DFT results

[r²SCAN + dilute-defect thermodynamics] Al₃Sc (#221), antisite Al on the Sc sublattice (Al_{Sc}) (remark: not checked against measurements): E_f^eff (300 °C, stoichiometric) = 1.83 eV, effective formation energy at 300 °C with 0.2 at.% excess Al = 0.12 eV, effective formation energy at 300 °C with 0.2 at.% excess Sc = 3.59 eV
[RPBE + dilute-defect thermodynamics] W₅Si₃ (#140), antisite W on the Si sublattice (W_{Si}), site symmetry 422, multiplicity 4 (remark: not checked against measurements): E_f^eff (300 °C, stoichiometric) = 1.24 eV, effective formation energy at 300 °C with 0.2 at.% excess Si = 2.19 eV, effective formation energy at 300 °C with 0.2 at.% excess W = 0.88 eV
[PBEsol + dilute-defect thermodynamics] Ni₅Al₃ (#65), antisite Al on the Ni sublattice (Al_{Ni}), Wyckoff multiplicity 4, site symmetry ..2/m, a < b (remark: not checked against measurements): E_f^eff (300 °C, stoichiometric) = 1.30 eV, effective formation energy at 300 °C with 0.2 at.% excess Al = 0.86 eV, effective formation energy at 300 °C with 0.2 at.% excess Ni = 1.74 eV
[PBEsol + dilute-defect thermodynamics] Al₈Mo₃ (#12), vacant Al site (Va_{Al}), β = 101° cell setting, Wyckoff site with 4 equivalent positions per conventional cell, site symmetry m, lowest among such forms found (remark: the same calculation in r2SCAN missed its lab check on diffusion in compounds): E_f^eff (300 °C, stoichiometric) = 2.11 eV, effective formation energy at 300 °C with 0.2 at.% excess Al = 2.61 eV, effective formation energy at 300 °C with 0.2 at.% excess Mo = 1.64 eV